Calculated properties

According to HSE06 on r2SCAN geometries, an O atom (bonded to 1 In, 1 Ga and 2 Zn; 3.17 Å from the defect) at interstitial H (charge -1; as a hydroxyl; nearest metals Ga at 2.4 Å, Zn at 2.5 Å, Ga at 2.5 Å, Zn at 2.7 Å and Zn at 2.8 Å) in a-InGaZnO<sub>4</sub> cooled at a rate of 3 × 10¹² K/s (remark: such values missed their lab check; a learned potential made the glass; it may ionize in a larger cell; metals trap two of the electrons, and in HSE06 such forms are almost never as stable as charge +1; includes a lasting rearrangement of the glass) has a ¹⁷O C_Q of 1.76 MHz.
At the DFT-r2SCAN level, an O atom (bonded to 1 In, 1 Ga and 1 Zn; 2.92 Å from the defect) at an O vacancy holding two H (charge +2; as one H on metal and a hydroxyl; the missing O was bonded to 2 In, 1 Ga and 1 Zn; nearest metals Ga at 1.7 Å, In at 2.2 Å, Zn at 2.6 Å, In at 2.7 Å and Ga at 3.7 Å) in amorphous multicomponent oxide with In, Ga and Zn cations in a mole ratio of 1:3:2 (remark: such values missed their lab check; a learned potential made the glass) shows a ¹⁷O C_Q of 4.85 MHz and an electric field gradient asymmetry parameter of 0.66.
According to DFT-r2SCAN, an O atom (bonded to 4 In; 3.88 Å from the defect) at interstitial H (charge -1; as a hydroxyl; nearest metals Ga at 2.5 Å, Zn at 2.7 Å, In at 2.7 Å, Zn at 3.1 Å and In at 3.2 Å) in amorphous multicomponent oxide with In, Ga and Zn cations in a mole ratio of 4:1:1 (remark: such values missed their lab check; a learned potential made the glass; it may ionize in a larger cell; metals trap two of the electrons, and in HSE06 such forms are almost never as stable as charge +1) has a ¹⁷O C_Q of 3.04 MHz and an electric field gradient asymmetry parameter of 0.55.
At the LAK on r2SCAN geometries level, an O atom (bonded to 2 In and 1 Zn at 1.94 to 2.18 Å) in amorphous multicomponent oxide with In, Ga and Zn cations in a mole ratio of 3:1:1 (no defects, quench #2) (remark: such values missed their lab check; a learned potential made the glass) shows a ¹⁷O C_Q of 4.35 MHz.